crystal & space group & case & method & remark & result \\
\hline
adsorbed MoCl5 on clean RuAl(110) & - & molecular adsorption, coverage 1.00 nm⁻² & vdW-DF2 & the same calculation in r2SCAN+rVV10 missed its lab check; at best metastable, as a reacted form is lower in r2SCAN+rVV10 & adsorption energy (negative if bound) -3.23 eV \\
hydroxylated wurtzite ZnO(0001), with 5.6 bridging OH per nm² & - & Cl atom (in BCl; bonded to B) of reacted BCl3 (split into BCl (on O) and 2 × Cl (on Zn)), coverage 0.92 per nm² & r²SCAN ΔSCF on r²SCAN+rVV10 geometries & its lab check passed, but had no case like this; the slab has an unscreened polarization field; the slab's own field lowers the top's lines by roughly 0.2 eV against the substrate's; other products may be lower & core-level Cl 2p3/2 binding energy (from the vacuum level of the adsorbate-free surface, calibrated to one measured line) 203.05 eV \\
bixbyite indium oxide & - & As interstitial, +3 charge state, 1 × 10²⁰ defects per cm³, excluding phonon scattering by free carriers & r²SCAN + T-matrix and Boltzmann transport & this method missed its lab check on dopants that give free carriers; the defect's scattering is probably a little low; rough, as an atom is too loosely held to be harmonic & lattice thermal conductivity at 300 K (with only the defect's force-constant change, as if it had no mass) 5.22 W/(m K) \\
reaction MoF5* + SiH3* → MoF4* + SiH3F* on Si-terminated hexagonal MoSi2(10-11) & - & - & RPBE//rev-vdW-DF2 & this method puts whole depositions too far uphill; the surface itself rearranges & reaction energy (each species adsorbed separately) -0.20 eV \\
wurtzite GaN & P63mc & Fe on Ga's site, net spin 5 μB at charge 0 and 4 μB at charge -1 & HISS & this level is far from its measurements; such values missed their lab check & emission width at 0 K (electron capture at charge 0) 0.50 eV; emission width at 0 K (hole capture at charge -1) 0.50 eV \\
the reaction CH3C(CH)N* → CH3CCH* + N* on Co/Si-terminated CoSi(100) & - & - & r²SCAN+rVV10//rev-vdW-DF2 & the same calculation in rev-vdW-DF2 missed its lab check; the slab's lower magnetic state isn't used & activation barrier from the adsorbed reactant 1.56 eV \\
neutral H atom interacting with a neutral Hg atom in vacuum & - & lowest-lying state found, measured from the free-atom dissociation limit & scalar-relativistic Hartree-Fock & not checked against measurements & interaction energy (0.3 Å apart) 538.4 eV; interaction energy (0.35 Å apart) 372.9 eV; interaction energy (0.4 Å apart) 264.9 eV; interaction energy (0.45 Å apart) 191.4 eV; interaction energy (0.5 Å apart) 140.3 eV; interaction energy (0.6 Å apart) 78.30 eV \\
gas-phase electron-impact dissociative ionization Si(O)H2 + e⁻ → Si(O)H⁺ (rearranged) + H + 2e⁻ & - & - & r²SCAN-D4//ωB97X-D3(BJ) & not checked against measurements & thermochemical threshold energy at 0 K 9.95 eV \\